Calculated properties

compound & symmetry & case & theory & result \\
\hline
Ba5Mg & P4/mmm, no. 123 & - & PET-OMat-S (machine-learned potential) & shear modulus (Hill average) 5.93 GPa; Young's modulus (Hill average) 14.70 GPa; energy relative to the C2/m structure -14.90 meV/atom; Poisson's ratio (Hill average) 0.239; longitudinal speed of sound in a polycrystal 2.248 km/s; transverse speed of sound in a polycrystal 1.317 km/s \\
Nb8Cu & I4/mmm, no. 139 & - & PET-OMat-S (machine-learned potential) & shear modulus (Hill average) 37.35 GPa; Young's modulus (Hill average) 104.4 GPa; elastic constant C11 227.8 GPa; elastic constant C12 144.6 GPa; elastic constant C13 136.4 GPa; elastic constant C33 237.2 GPa \\
Mn2CoPb3 & Cmmm, no. 65 & - & PET-OMat-S (machine-learned potential) & shear modulus (Hill average) 20.80 GPa; Young's modulus (Hill average) 8.29 GPa; Poisson's ratio (Hill average) -0.801; longitudinal speed of sound in a polycrystal 1.641 km/s; transverse speed of sound in a polycrystal 1.395 km/s; elastic Debye temperature 158.9 K \\
Pb6SSeTe4 & Cm & - & MACE-MPA-0 (machine-learned potential) & shear modulus (Hill average) 17.67 GPa; Young's modulus (Hill average) 45.41 GPa; Poisson's ratio (Hill average) 0.285; longitudinal speed of sound in a polycrystal 2.750 km/s; transverse speed of sound in a polycrystal 1.509 km/s; elastic Debye temperature 155.8 K \\
VMnCo4Ga2 & R3m & R3m order with 75% unlike pairs & PET-OMat-S (machine-learned potential) & shear modulus (Hill average) 83.46 GPa; Young's modulus (Hill average) 216.0 GPa; highest zone-centre vibration of the computed cell 267.5 cm⁻¹; energy relative to the R-3m order with 100% unlike pairs 30.68 meV/atom; Poisson's ratio (Hill average) 0.294; longitudinal speed of sound in a polycrystal 5.835 km/s \\
MnPd4Au & P-1, no. 2 & - & MACE-MPA-0 (machine-learned potential) & shear modulus (Hill average) 48.03 GPa; Young's modulus (Hill average) 129.7 GPa; highest zone-centre vibration of the computed cell 189.8 cm⁻¹; Poisson's ratio (Hill average) 0.350; longitudinal speed of sound in a polycrystal 4.188 km/s; transverse speed of sound in a polycrystal 2.012 km/s \\
Mg2ZrTiN4 & P2/m & - & SevenNet-0 (machine-learned potential) & shear modulus (Hill average) 92.54 GPa; Young's modulus (Hill average) 240.7 GPa; Poisson's ratio (Hill average) 0.301; longitudinal speed of sound in a polycrystal 8.391 km/s; transverse speed of sound in a polycrystal 4.481 km/s; elastic Debye temperature 670.5 K \\
NaLiHfTeO6 & R3, no. 146 & - & SevenNet-l3i5 (machine-learned potential) & shear modulus (Hill average) 24.93 GPa; Young's modulus (Hill average) 65.97 GPa; elastic constant C11 185.0 GPa; elastic constant C12 98.99 GPa; elastic constant C13 18.90 GPa; elastic constant C33 54.68 GPa \\